Task: estimate the LDA result for the barium calcium antimonide BaCaSb (P4/nmm) (remark: doubtful: it includes the strain energy of another functional's geometry).
Answer: formation energy per atom -0.90 eV per atom

Task: estimate the rev-vdW-DF2 result for the strontium copper telluride SrCu2Te2 (I4/mmm) (-1.2% uniaxial strain parallel to [100]).
Answer: cell volume per atom 24.6 Å3/atom

Q: What does r2SCAN+D3(BJ)-ATM give for Ag1 In5 S4 Se4 (P-42m)?
A: The formation energy per atom is -0.69 eV per atom.

Q: What does LAK give for Ti2MoPd intermetallic (P4/mmm)?
A: The formation energy per atom is -0.36 eV per atom.

Task: estimate the PBEsol result for Ca4 Po3 Te1 (Pm-3m) (ε_biax = +3.6% in the (001) plane, all other strains zero).
Answer: elastic strain energy 23.00 meV atom⁻¹ and mean in-plane stress σ∥ (positive = tensile) 2.804 GPa

Q: What does rVV10 give for Ti3S2Te4 (P3m1)?
A: The c33 is 40.74 GPa, the c44 is 10.87 GPa and the ν (Hill average) is 0.266.

Task: estimate the Hartree-Fock result for Al7 As2 Sb5 (R3m).
Answer: calculated minimum direct energy gap 6.420 eV

Q: What does HSE06 give for rhombohedral potassium niobium oxide (under biaxial strain of -2% in the (0001) plane)?
A: The calculated electronic band gap is 3.38 eV.